Calculated properties

- rutile GeO2, technetium on the germanium site (Tc_Ge), charge -1, spin 1, about D2h symmetry, nucleus: Tc with 6 O at 2.00 to 2.01 Å, part of the defect and with the most spin: HSE06 (remark: not checked against measurements) e²qQ/h of ⁹⁹Tc -52.4 MHz, EFG asymmetry (V_xx − V_yy)/V_zz 0.08
- rupture of the silicon–carbon bond of the low-k organosilicate model compound Si(OH)3-CH3 by the HF2⁻ anion in an aqueous medium, no further explicit waters, etchant at 1 mol/L, associative path: ωB97M-V/SMD//B3LYP-D4 (remark: this method missed its lab check; the change with temperature is unreliable; B3LYP-D4 and ωB97M-V disagree, so the saddle may be misplaced; with so few waters the barrier may be far off) Gibbs energy of activation at 80 °C taken as the largest increase from the reactants or any preceding minimum 143.8 kJ/mol, log10(k_Eyring/s⁻¹) per bond at 80 °C with 1 mol/L etchant -8.4
- amorphous GaZnO_x (Ga/Zn = 1/1), O atom (bonded to 3 Ga and 1 Zn; 3.32 Å from the defect) at an O vacancy (charge +2; the missing O was bonded to 2 Ga and 1 Zn; nearest metals Zn at 1.8 Å, Ga at 2.0 Å, Ga at 2.4 Å, Ga at 3.0 Å and Zn at 3.2 Å): r²SCAN (remark: not checked against measurements; a learned potential made the glass; without the cell's charged background, about 0.2 eV higher per unit of positive charge; with the core hole its sign may differ) initial-state ΔBE(O 1s) vs. the O mean in the defect-free film 0.84 eV, initial-state O 1s core-level binding energy shift relative to the same atom in the defect-free structure -0.22 eV
- orthorhombic HfO2 in Pca21, phosphorus interstitial (P_i): HSE06 (remark: a lower state may be missing; the guest may have taken a host atom's site; the host's gap may be too narrow; this method missed its lab check) ε(-1/-3) − E_v 4.15 eV, E_c − ε(-1/-3) 1.94 eV
- V_O near the orthorhombic Hf0.5Zr0.5O2(100)/amorphous Al2O3 interface, z = 0.7 Å into a-Al2O3 (z = 0 at interface 1), bonding neighbors: 2 Al, 1 Hf: HSE06 (remark: one site in one model) total spin magnetisation in charge state +1 1 μ_B, minimum Al-Hf distance across the vacancy (q = +1) 2.98 angstrom, highest Hirshfeld atomic spin density, on Hf, q = +1 0.31 μ_B
- SiH3 adsorbed on Si-terminated IrSi(011) (axes b < a < c) precovered with 2.5 CH2CHCH2 per nm², in-plane cell area 1.57 nm²: optB88-vdW//rev-vdW-DF2 (remark: the same calculation in rev-vdW-DF2 missed its lab check on clean surfaces) formation energy relative to SiH4(g) and H2(g) -1.49 eV
- post-reactive complex for InCl3 + GeH4 → InHCl2 + GeH3Cl (ligand exchange, gas phase), singlet state: ωB97X-D3(BJ) r(In–Cl) of the scissile bond 2.67 angstrom, MBO(In–Cl) for the bond broken during the reaction 0.32, r(Ge–H) of the scissile bond 5.10 angstrom, MBO(Ge–H) for the bond broken during the reaction 0.00, r_In–H (bond formed during the reaction) 1.69 angstrom, Mayer bond order for the indium–hydrogen bond established in the course of the reaction 0.95
- HfO2(-111) (monoclinic, fluorinated surface, 18.3 F/nm²), reaction Hf(OiPr)3* + F* + iPrOH(g) → Hf(OiPr)4* + HF(g) at a top Hf atom (originally bonded to 6 F; already out on the surface, 6.3 Å from its lattice site), reconstructed surface, 1.31 nm² cell: HSE06-D3(BJ)//r2SCAN+rVV10 (remark: not checked against measurements; includes a rearrangement of the surface; the surface has many rebuilt forms, and lower ones may exist; the surface is metastable, as it has a lower form) ΔE_uptake of the ligand 0.07 eV
- zero-bias junction of FE Hf0.5Zr0.5O2(001) (Pca2_1) with Ta-terminated TaN(111) on both sides, 8-cation-layer single-domain film, chemically ordered alloy, rock-salt TaN electrodes strained to match it, abrupt interfaces, polarization relative to cubic fluorite, F-enriched top interface (1/2 atom added per outermost cation), polarized toward the bottom electrode: r2SCAN+rVV10 (remark: not checked against measurements; an electrode reconstructed) P_z(mid-film structure) − P_z(cubic fluorite) at zero field 58.4 μC cm⁻², displacement field D in the middle of the film 59.5 μC cm⁻², mid-film ε_⊥ (vs. bulk clamped to the film's in-plane lattice) -0.3 %
- cubic zinc-blende GaN with 8.33% of the cations substituted by Zn and 8.33% by Sn, σ = 0, single SQS configuration, Ga40Zn4Sn4N48: HSE06 on r2SCAN+rVV10 geometries (remark: not checked against measurements) energy difference from the wurtzite phase, E − E_wurtzite 4.3 meV per formula unit
- gas-phase formation of BBr2SiHCl2 and HBr from BBr3 and SiH2Cl2 by silylation: CCSD(T)//ωB97X-D3(BJ) (remark: not checked against measurements; its basis overbinds saddles with such heavy atoms, so the barrier is probably too low) Δ‡H at 298 K (singlet PES, referenced to separated reactants) 152.0 kJ/mol
- vacant O site near the junction of HfSiO4 with the (001) surface of Si, 7.1 Å into the amorphous HfSiO4 from interface 1, the upper (001) face of Si against HfSiO4, total charge +1, reaction: H in the O vacancy → the vacancy + H on a nearby anion: r2SCAN + transition-state theory with a kT/h prefactor (remark: one path at one site in one model; not checked against measurements) log10 k_f (k_f in s⁻¹, ZPE-corrected) at 125 °C -18.1, log10 k_f (k_f in s⁻¹, ZPE-corrected) at 400 °C -5.2
- amorphous InGaZnO_x (In/Ga/Zn molar ratio 3/2/1), O atom (bonded to 4 In; 3.88 Å from the defect) at an O vacancy with one H 2.8 Å away (charge -1; as H on metal; the missing O was bonded to 4 In; the metals nearest to the vacant site are In at 1.7 Å, In at 2.0 Å, In at 2.2 Å, In at 2.4 Å and Ga at 3.4 Å): LAK on r2SCAN geometries (remark: such values missed their lab check; a learned potential made the glass; it may ionize in a larger cell; metals trap two of the electrons, and in HSE06 such forms are almost never as stable as charge +1) C_Q (e²qQ/h) of ¹⁷O 2.75 MHz
- Al(C2H5)(CH3O)2 + CH3OH → Al(CH3O)3 + C2H6 (gas-phase protonolysis): transition-state theory with Eckart tunneling on ωB97M-V//ωB97X-D3(BJ) (remark: this method missed its lab check on rates; overstated, as the saddle lies below the reactants) high-pressure-limit log₁₀(reaction efficiency per collision) at 100 °C -4.0, high-pressure-limit log₁₀(reaction efficiency per collision) at 200 °C -4.3, high-pressure-limit log₁₀(reaction efficiency per collision) at 300 °C -4.5, high-pressure-limit log₁₀(reaction efficiency per collision) at 400 °C -4.6
- p(2×2)-O on Ir(111) at a quarter monolayer in fcc hollows, gain peak (mostly the twist of CH2 bonded to C and Ir) in the infrared difference spectrum (after less before, reacting groups only, field normal to the surface, 20 cm-1 line width) of the step Pt(MeCp)Me3 → C9H15Pt* + H* (Pt(MeCp)Me3 dissociates at a C-H bond of the ring's methyl), in-plane cell area of 1.0 nm²: r2SCAN+rVV10 (remark: such values missed their lab check in r2SCAN+rVV10; the product may have lower forms) harm. freq. 1071 cm⁻¹
- hydroxylated rutile SnO2(110), with 4.7 terminal OH and 4.7 bridging OH per nm², reaction O-SnI3* + H2O → O-SnI2(OH)* + HI (co-reactant's ligand exchange; following O-H* + SnI4 → O-SnI3* + HI; the grafted Sn is bonded to one O and one OH of the surface), in-plane supercell area of 1.29 nm²: rev-vdW-DF2//r2SCAN+rVV10 (remark: not checked against measurements; sensitive to the slab's thickness) reactant adsorption energy (negative if bound) -0.61 eV, ΔE_rxn (separated reactants → separated products) 0.82 eV, reaction energy at the best site found, after byproduct desorption and relative to the separated reactants 0.64 eV, energy of the adsorbed products relative to the separated reactants, prior to desorption 0.53 eV, desorption energy of the gaseous byproduct 0.28 eV